compound	symmetry	system	functional	remark	result
NaAgYInI6	R3	under biaxial strain of -2% in the (0001) plane	r²SCAN	-	lowest optical phonon frequency at Γ (imaginary shown as negative) 28.90 cm⁻¹
TiTaGaAl	Pmmm	-	HSE	-	bulk modulus B 149 GPa
MgNiP	P6_3/mmc	-	BLYP	doubtful: it includes the strain energy of another functional's geometry	formation energy -0.52 eV/atom
CaNb2Ru3	P4/mmm	-	GGA-PBEsol	-	(ρλ)_ab 30.57 10⁻¹⁶ Ω m²; ρλ along the c-axis 33.92 10⁻¹⁶ Ω m²; ν (Hill average) 0.286; longitudinal sound speed in the polycrystalline material 5.290 km s⁻¹; transverse elastic wave velocity in the polycrystal 2.896 km s⁻¹; θ_D from elastic constants 375.2 K
HfMoS3Te	P3m1	-	r²SCAN	-	near-Fermi-level density of states (DOS, window half-width ≈ 0.2 eV) 0.493 states/eV per atom
ZrTe2	R-3m	at a pressure of 4.5 GPa	r2SCAN+D3(BJ)	-	ΔV/V_0 -11.47 %
Cs4Br3I	Cmmm	-	evGW@r2SCAN	-	calculated energy gap 7.18 eV
LuZnPO	R-3m	on the lattice of LaZnPO	GGA-PBEsol	without LO-TO splitting	highest phonon wavenumber at q = 0 (without LO–TO splitting) 445 cm⁻¹
ZnAu2Al	Cm	-	vdW-DF3-opt1	-	near-Fermi-level density of states (DOS, window half-width ≈ 0.2 eV) 0.232 states/eV per atom; average band velocity magnitude at E_F 10.66 10⁵ m/s
Pd3Zn	I4/mmm	-	HSE12s	-	average volume per atom 14.7 A^3/atom
CsAuS	Cmcm	-	DD-RSH-CAM	-	calculated energy gap 3.56 eV
Cs2VOF5	I4mm	-	GGA-PBEsol	-	bulk modulus B 17 GPa